HfO2(-111) (monoclinic, hydroxylated, terminal OH 2.3/nm², bridging OH 2.3/nm²), bis(cyclopentadienyl)ruthenium adsorbed, simulation cell cross-section 1.31 nm²
functional: transition-state theory on r2SCAN+rVV10
remark: not checked against measurements; the reference surface relaxed to a lower form
activation energy for molecular desorption from the Arrhenius equation at 250 °C: 0.73 eV
log10(ν_des / s⁻¹) for desorption of the intact molecule at 250 °C: 16.3
lg(k_des/s⁻¹), molecular desorption, T = 150 °C: 7.6
lg(k_des/s⁻¹), molecular desorption, T = 250 °C: 9.3
lg(k_des/s⁻¹), molecular desorption, T = 350 °C: 10.4
lg(k_des/s⁻¹), molecular desorption, T = 450 °C: 11.2